First-principles data

GaAlP2 [R-3m], (0001) surface, 12.9 Å film by r²SCAN -> mean nearest-neighbor separation 2.330 angstrom, slab thickness between the outermost nuclei 10.36 angstrom, shortest interatomic contact 2.286 angstrom
tetragonal Ga1 Sb1 [I-4m2], (100) surface, 5.5 Å film by r²SCAN (remark: doubtful) -> density of states N(E) averaged over approximately EF ± 0.2 eV 0.360 states/eV per atom